Calculated properties

Task: estimate the RPBE on r2SCAN geometries result for cobalt replacing silicon (CoSi) in RuSi (space group No. 221) (remark: not checked against measurements; a structure wasn't relaxed in its final electronic state; may not be converged with the cell's size).
Answer: heat of solution of cobalt (references: bulk Co and bulk Si) 1.16 eV

Q: What does RPBE on r2SCAN geometries give for titanium interstitial in amorphous Zr₄₁Si₁₁N₄₈ (optimized from starting points in the largest free-volume pockets, avg. over sites) (remark: not checked against measurements; a learned potential made the glass; an estimate, as the glass settled further at some sites)?
A: The E_sol (ref. bulk Ti) is -0.34 eV.

Task: estimate the RPBE on r2SCAN geometries result for germanium replacing niobium (GeNb) in NbAl₃ (space group No. 139) (element-rich limits at μ_i = μ_i(pure element) or where a vacancy formation energy reaches zero, other compounds neglected) (remark: not checked against measurements).
Answer: heat of solution of bulk germanium at the Nb-rich limit 3.76 eV and heat of solution of bulk germanium at the Al-rich limit 2.09 eV

Task: estimate the RPBE on rescaled r2SCAN geometries result for interstitial sulfur (Sᵢ) in MoN (space group No. 62) (energetically most favorable site, gaseous S₂ as the S reservoir) (remark: not checked against measurements; the defect's cell may have distorted, which slightly raises its energy; the small cell strains the interstitial, raising its energy).
Answer: solution energy without ZPE correction 3.55 eV and ZPE-corrected solution energy (ZPE from r2SCAN) 3.61 eV

Q: What does r2SCAN give for interstitial phosphorus (Pᵢ) in W (space group No. 223) (ground-state configuration, P adjacent to 5 W, P2 gas as the P reservoir) (remark: not checked against measurements)?
A: The solution energy without ZPE correction is 3.01 eV and the ZPE-corrected solution energy is 3.08 eV.

Q: What does PBEsol on rescaled r2SCAN geometries give for O bound to the Ti vacancy in Ti₃SiC₂ (space group No. 194) (Ti vacancy plus O, lowest of the inequivalent sites, 3 Ti in the first shell, one Si atom hopped from its own site onto an Ti site, vacancy formation energy included, O relative to O₂ gas, removed Ti relative to pure Ti) (remark: not checked against measurements)?
A: The solution energy without ZPE correction is 1.11 eV and the ZPE-corrected solution energy (ZPE from r2SCAN) is 1.14 eV.

Q: What does r2SCAN give for an extra lanthanum atom in a bond-switched, ordinary-density glassy SiO₂ model (charge state 0, averaged over the lowest-energy site in each cell) (remark: not checked against measurements; the glass is a bond-switching model)?
A: The E_sol (ref. bulk La) is 0.34 eV and the solution energy with a gas-phase La atom as reference is -3.59 eV.

Q: What does RPBE on r2SCAN geometries give for Ca on Si's site in TaSi2 (space group P6222) (remark: not checked against measurements)?
A: The heat of solution of calcium (references: bulk Ca and bulk Si) is 3.50 eV.

Q: What does PBEsol on r2SCAN geometries give for germanium replacing tantalum (GeTa) in Ta₂AlC (space group No. 194) (remark: not checked against measurements)?
A: The heat of solution of germanium (references: bulk Ge and bulk Ta) is 4.07 eV.

Task: estimate the r2SCAN result for niobium interstitial in amorphous Pd₈₀Si₂₀ (optimized from starting points in the largest free-volume pockets, avg. over sites) (remark: not checked against measurements; a learned potential made the glass).
Answer: E_sol (ref. bulk Nb) 0.08 eV

Q: What does rev-vdW-DF2 on r2SCAN+rVV10 geometries give for one Ne atom in GeSe₂ with an amorphous structure (energetically preferred site in one glass model, centered 3.64 Å from the nearest atom of the unperturbed network, closest approach Ne–Se at 3.65 Å) (remark: not checked against measurements; a learned potential made the glass)?
A: The solution energy (relative to the free gas, negative if bound) is -0.10 eV.

Task: estimate the r2SCAN result for Sn on Al's site in Mo3Al (space group Pm-3n) (remark: not checked against measurements).
Answer: heat of solution of tin (references: bulk Sn and bulk Al) 1.17 eV

Task: estimate the r2SCAN result for Sn on Mo's site in MoP (space group P-6m2) (remark: not checked against measurements).
Answer: heat of solution of tin (references: bulk Sn and bulk Mo) 4.99 eV

Q: What does PBEsol on rescaled r2SCAN geometries give for interstitial argon (Arᵢ) in TiSi₂ (space group No. 70) (Ar replaces Si and the displaced Si goes off-lattice (lowest-energy site), 5 Ti/10 Si neighbours, vs. Ar gas) (remark: not checked against measurements; the small cell strains the interstitial, raising its energy)?
A: The solution energy without ZPE correction is 8.56 eV and the ZPE-corrected solution energy (ZPE from r2SCAN) is 8.60 eV.

Task: estimate the RPBE on r2SCAN geometries result for interstitial platinum (Ptᵢ) in Nb₄N₃ (space group No. 139) (remark: not checked against measurements).
Answer: dissolution energy of Pt, referenced to bulk Pt 3.80 eV

Task: estimate the PBEsol on r2SCAN geometries result for Re on Pt's site in PtAl2 (space group Fm-3m) (remark: not checked against measurements).
Answer: heat of solution of rhenium (references: bulk Re and bulk Pt) 3.57 eV